Calculated properties

- RhAg2 (I4/mmm, #139): DFT-PBEsol Drude plasma energy (in the basal plane) 6.458 eV, Drude plasma energy (along c) 4.341 eV, resistivity times mean free path, ρλ (mean over directions) 8.265 10⁻¹⁶ Ω m², resistivity times mean free path, ρλ (in the basal plane) 6.736 10⁻¹⁶ Ω m², resistivity times mean free path, ρλ (along c) 15.13 10⁻¹⁶ Ω m², Poisson's ratio (Hill average) 0.354
- Al4La (I4/mmm, #139): DFT (r2SCAN) (remark: doubtful) Drude plasma energy (in the basal plane) 5.244 eV, Drude plasma energy (along c) 6.621 eV
- Sc2SnAs (R-3m, #166): DFT-PBEsol (remark: doubtful) Drude plasma energy (in the basal plane) 4.027 eV, Drude plasma energy (along c) 2.384 eV, resistivity times mean free path, ρλ (along c) 35.08 10⁻¹⁶ Ω m²
- Ru2Co (P-62m): DFT-PBEsol (remark: doubtful) Drude plasma energy (in the basal plane) 4.149 eV
- TiRhPtIn (I-4m2): DFT (r2SCAN) (remark: doubtful) Drude plasma energy (in the basal plane) 1.728 eV, resistivity times mean free path, ρλ (in the basal plane) 67.87 10⁻¹⁶ Ω m²
- SrPt5 (P6/mmm): DFT-PBEsol (remark: doubtful) Drude plasma energy (in the basal plane) 4.426 eV
- TiGaAl (P4/nmm, #129), on the lattice of HfGaAl: DFT (r2SCAN) (remark: doubtful) Drude plasma energy (in the basal plane) 2.992 eV
- TiRh2Al (I4/mmm, #139): DFT-PBEsol (remark: doubtful) Drude plasma energy (in the basal plane) 1.589 eV
- Sc2SnC (R-3m, #166): DFT-PBEsol (remark: doubtful) Drude plasma energy (in the basal plane) 5.560 eV, Drude plasma energy (along c) 2.009 eV, resistivity times mean free path, ρλ (along c) 45.32 10⁻¹⁶ Ω m²
- Ru2Pt (P-62m, #189): DFT-PBEsol (remark: doubtful) Drude plasma energy (in the basal plane) 5.480 eV
- Ba2AuAl2 (R-3m): DFT-PBEsol Drude plasma energy (in the basal plane) 3.547 eV, Drude plasma energy (along c) 2.076 eV, resistivity times mean free path, ρλ (mean over directions) 20.32 10⁻¹⁶ Ω m², resistivity times mean free path, ρλ (in the basal plane) 16.11 10⁻¹⁶ Ω m², resistivity times mean free path, ρλ (along c) 42.58 10⁻¹⁶ Ω m²
- Y2PdRh (P4/mmm): DFT (r2SCAN) (remark: doubtful) Drude plasma energy (in the basal plane) 5.359 eV